Computed values

With DFT-r2SCAN, we obtain for nickel gallium fluoride (NiGaF6) [R-3, No. 148] a maximum site-projected spin moment of 2.248 μ_B.
With DFT-r2SCAN, we obtain for CrAsSiO [P4/nmm, No. 129] (remark: doubtful: the result may have an error that comes from the set-up or the analysis) a maximum site-projected spin moment of 3.142 μ_B.
Calculations on chromium gallium vanadium oxide (CrGaV2O8) [C2/m, No. 12] with PBEsol+SOC yield a maximum site-projected spin moment of 2.709 μ_B and a max. abs. orbital moment on a single atom of 0.036 μ_B.
Calculations on chromium aluminum hydride (CrAlH6) [R-3, No. 148] with AK13 yield a maximum site-projected spin moment of 3.098 μ_B.
Calculations on CoC2N2SeS [Cm, No. 8] with optB86b-vdW yield a maximum site-projected spin moment of 0.873 μ_B.
Calculations on AlB2-type MnB2 (+1.12% shear deformation between [0001] and [11-20]) with DFT-r2SCAN (remark: doubtful: the result may have an error that comes from the set-up or the analysis) yield a maximum site-projected spin moment of 2.989 μ_B. In the lab, unstrained MnB2 (P6/mmm) shows an ordered moment of 2.6 μB (for Mn, 77 K).
With r2SCAN0, we obtain for CaMnSe2O8 [C2/m, No. 12] a maximum site-projected spin moment of 4.445 μ_B.
With DFT-HSE06, we obtain for sodium lanthanum vanadium oxide (NaLaVO4) [P4/nmm, No. 129] (remark: not the ground state) a maximum site-projected spin moment of 0.970 μ_B.
Calculations on Na2AuCoO4 [Cm] (+1.5% biaxial strain in the (100) plane, other dimensions held) with HSE12s yield a maximum site-projected spin moment of 1.849 μ_B, an E(ε) − E(0) of 2.034 meV atom⁻¹ and a mean biaxial stress (tension positive) of 1.490 GPa.
Calculations on ordered Mg1.5Hg0.5MnS3 [P3m1, No. 156] with DFT-r2SCAN (remark: not the ground state) yield a maximum site-projected spin moment of 4.434 μ_B.
Calculations on NiRhF6 [R-3] (-2.4% biaxial strain in the (0001) plane) with DFT-HSE06 yield a maximum site-projected spin moment of 1.787 μ_B.
Calculations on the Sm-Zn-Al compound Sm2ZnAl [Cmmm, No. 65] with MS1 yield a maximum site-projected spin moment of 5.446 μ_B.
Calculations on GdKO2 [R-3m] with DFT-HSE06 yield a maximum site-projected spin moment of 6.941 μ_B.
With DD-r2SCANH, we obtain for MnSnF6 [Fm-3m] (remark: not the ground state) a maximum site-projected spin moment of 4.537 μ_B.
With r2SCAN+D3(BJ), we obtain for vanadium chloride (VCl2) [C2/m, No. 12] a maximum site-projected spin moment of 2.562 μ_B.
With HSE12, we obtain for CaRu2S2O4 [C2, No. 5] (remark: doubtful) a maximum site-projected spin moment of 2.021 μ_B.
Calculations on francium molybdenum silver bromide (Fr2MoAgBr6) [Fm-3m, No. 225] with WC yield a maximum site-projected spin moment of 2.177 μ_B.
Calculations on Ti3Cr2Si2C7 [R3m] (on the lattice of Ti3Mo2Si2C7) with DFT-HSE06 yield a maximum site-projected spin moment of 2.231 μ_B.
With HISS, we obtain for Na2MnSnCl6 [R3] (on the lattice of Na2MnSnBr6) a maximum site-projected spin moment of 4.644 μ_B.
Calculations on BaIrF6 [R-3m] (+1.5% biaxial strain in the (11-20) plane) with DFT-r2SCAN (remark: doubtful: the cells may be in different spin or electronic states, so their differences needn't come from the stated change) yield a maximum site-projected spin moment of 0.596 μ_B, an E(ε) − E(0) of -13.91 meV atom⁻¹ and a mean biaxial stress (tension positive) of 0.937 GPa.
With DFT (LDA), we obtain for CaNiMnGe2 [I-4m2] (remark: doubtful: the cells may be in different spin or electronic states, so their differences needn't come from the stated change) a maximum site-projected spin moment of 0.979 μ_B.
Calculations on calcium titanium fluoride (CaTiF5) [C2/c, No. 15] with HLE17 yield a maximum site-projected spin moment of 0.952 μ_B.
Calculations on PdRuF6 [R-3] (+1% biaxial strain in the (0001) plane) with DFT-r2SCAN yield a maximum site-projected spin moment of 1.403 μ_B, an E(ε) − E(0) of 0.387 meV atom⁻¹ and a mean biaxial stress (tension positive) of 0.433 GPa.
With DFT-r2SCAN, we obtain for CrSbF6 [R-3] (+3% shear strain between [1-100] and [0001]) (remark: doubtful: it relaxed to a cell whose proportions differ from the given one's by over 8%) a maximum site-projected spin moment of 2.558 μ_B, an E(ε) − E(0) of 1.618 meV atom⁻¹ and a shear stress τ of 1.207 GPa.
With DFT-PBEsol, we obtain for cesium molybdenum fluoride (Cs2MoF5) [P4/mmm, No. 123] (-0.75% (001) biaxial strain) (remark: not the ground state) a maximum site-projected spin moment of 1.861 μ_B, an E(ε) − E(0) of 0.290 meV atom⁻¹ and a mean biaxial stress (tension positive) of -0.279 GPa.
With DFT-HSE06, we obtain for MgMn3SeSTe2 [Pm, No. 6] (remark: not the ground state) a maximum site-projected spin moment of 4.536 μ_B.
With vdW-DF-C09, we obtain for calcium vanadium oxide (Ca5VO6) [C2/m, No. 12] (+1% strain applied along the [010] axis) (remark: not the ground state) a maximum site-projected spin moment of 2.514 μ_B.
Calculations on Ba2MnO2Cl2 [I4/mmm] with DFT-HSE06 (remark: not the ground state) yield a maximum site-projected spin moment of 4.355 μ_B.
With LAK, we obtain for Cu2NiSiO4 [P2/m] (-1.6% uniaxial strain along [001]) a maximum site-projected spin moment of 1.647 μ_B.
With DFT-HSE06, we obtain for cesium lithium manganese telluride (CsLiMnTe2) [I-4m2, No. 119] (-1.6% (001) biaxial strain) (remark: not the ground state) a maximum site-projected spin moment of 4.636 μ_B, an E(ε) − E(0) of 2.328 meV atom⁻¹ and a mean biaxial stress (tension positive) of -0.710 GPa.
Calculations on strontium vanadium fluoride (SrVF6) [R-3m, No. 166] (+2% (11-20) biaxial strain) with revTPSS yield a maximum site-projected spin moment of 0.921 μ_B.
Calculations on titanium vanadium tin oxide (TiVSn2O8) [Immm, No. 71] with DFT-r2SCAN yield a maximum site-projected spin moment of 0.876 μ_B.